Calculated properties

LiBiS3 (R-3c) by DFT-PBE (remark: without LO-TO splitting) -> top zone-centre optical mode 379 1/cm
K2TaSbO6 (No. 225) by DFT-PBEsol -> Poisson's ratio (Hill) 0.224, speed of sound (longitudinal, polycrystalline) 7.417 km s⁻¹, aggregate shear-wave velocity V_S 4.424 km s⁻¹, Debye temperature from elastic constants 627.0 K